formula, symmetry, functional, result
La2NiSi, Amm2, r2SCAN, Ni-site Vzz 5.48 ×10²¹ V/m²; electric field gradient asymmetry η at the nickel nucleus 0.86; abs(CQ) for Ni 21.4 MHz; highest Ni NQR frequency 12.0 MHz; Si-site Vzz -0.86 ×10²¹ V/m²; electric field gradient asymmetry η at the silicon nucleus 0.17
Pb5Cu2Cl12, C2/m, r2SCAN+rVV10, Cu-site Vzz 3.48 ×10²¹ V/m²; electric field gradient asymmetry η at the copper nucleus 0.48; abs(CQ) for Cu 18.5 MHz; highest Cu NQR frequency 9.60 MHz